Calculated properties

r2SCAN+rVV10 run on clean copper (111) surface, reaction [C4H9O3P]H* + RuO4 → [C4H9O3P]ORuO2(OH)* at a full inhibitor layer of butylphosphonic acid (bound by BuPO3H2 → PC4H10O3* + ½ H2; 5.4 per nm²), 1.48 nm² cell (remark: not checked against measurements; the adsorbed precursor is ionized, so this holds only at about one per cell) finished: activation barrier (from the adsorbed state) = 1.22 eV
r2SCAN-D4//ωB97X-D3(BJ) run on the gas-phase dissociative ionization e⁻ + TaCl4(OiPr) → TaCl4⁺ + OiPr + 2 e⁻ (remark: not checked against measurements) finished: thermochemical threshold energy at 0 K = 11.19 eV
r2SCAN-D4//PBE0-D3(BJ) run on the gas-phase reaction cyclo[C(CH3)(SiCl3)CHCHCHCH] → cyclo[C(SiCl3)CHCHCHCH] + CH3 (remark: not checked against measurements) finished: reaction enthalpy at 298 K = 264.9 kJ/mol
scalar-relativistic Hartree-Fock run on an isolated pair of neutral Ti and Hg atoms, lowest electronic state found, head-on collision, by centre-of-mass energy (remark: not checked against measurements) finished: distance of closest approach (at 3000 eV) = 0.4598 Å
HSE06 on r2SCAN geometries run on amorphous In-Ga-Zn oxide (In:Ga:Zn = 1:1:4), O atom (bonded to 1 In and 3 Zn; 3.65 Å from the defect) at an O vacancy holding one H (charge -1; as H on metal; the missing O was bonded to 4 Zn; nearest metals Zn at 1.1 Å, Zn at 1.6 Å, Zn at 2.2 Å, Zn at 3.2 Å and Zn at 3.3 Å) (remark: such values missed their lab check; a learned potential made the glass; metals trap two of the electrons, and in HSE06 such forms are almost never as stable as charge +1; includes a lasting rearrangement of the glass) finished: quadrupole coupling C_Q of ¹⁷O = 1.81 MHz
RPA@PBEsol//r2SCAN+rVV10 run on MeNH2 adsorbed on bare anatase TiO2(101), coverage 0.86 per nm², intact finished: adsorption energy (negative if bound) = -1.35 eV
RPBE//rev-vdW-DF2 run on cyclo[CH(SiH)CHCHCHCH] ring adsorbed on Si-terminated IrSi(011) (b < a < c setting) (remark: the same calculation in rev-vdW-DF2 missed its lab check) finished: formation energy (against SiH4(g), CH4(g) and H2(g)) = 5.64 eV
rev-vdW-DF2 run on Rh_5 cluster on monolayer MoTe₂, lowest form found, unreacted with the surface (remark: the same calculation in r2SCAN+rVV10 missed its lab check) finished: binding energy per atom against isolated adatoms (positive if bound) = 0.70 eV, energy to detach one atom as an isolated adatom = 0.82 eV, energy per atom relative to the bulk metal = 2.04 eV, binding energy per atom against free atoms (positive if bound) = 4.07 eV
PBE0-D3(BJ)/SMD//B3LYP-D4 run on aqueous-phase oxidation of SiHF₂-H at the Si-H bond by the HO₂⁻ anion, 3 further explicit waters, etchant at 1 mol/L, multistep oxidation (remark: this method missed its lab check; in ωB97M-V/SMD it lies below a neighboring minimum, so is no barrier from that side) finished: Gibbs energy of the second transition state relative to the separated reactants (2 H transfers, 25 °C) = -1.9 kJ/mol
optB86b-vdW on r2SCAN geometries run on WC [P-6m2, No. 187], Li in solid solution, rich limits set by the pure elements or spontaneous vacancies, ignoring other compounds (remark: the same calculation in r2SCAN missed its lab check) finished: equilibrium activation energy of diffusion by W vacancies, from its most stable site (W-rich) = 10.68 eV, equilibrium activation energy of diffusion by W vacancies, from its most stable site (C-rich) = 9.70 eV
r2SCAN run on Ta [Im-3m, No. 229], in shear on (112) along [-1-11], other stresses relaxed (remark: past the first instability in r2SCAN) finished: distance between the Ta-Ta neighbours that the load stretches most (at 17.5% shear strain) = 3.602 Å, distance between the Ta-Ta neighbours that the load stretches most (at 19.1% shear strain) = 3.631 Å, distance between the Ta-Ta neighbours that the load stretches most (at 21% shear strain) = 3.666 Å, distance between the Ta-Ta neighbours that the load stretches most (at 24.5% shear strain) = 3.732 Å
DD-RSH-CAM run on zircon-type ZrSiO₄, Al incorporated on the Si sublattice (remark: a lower state may be missing; a further charge may be stable; this method missed its lab check) finished: lowest stable charge = -1 e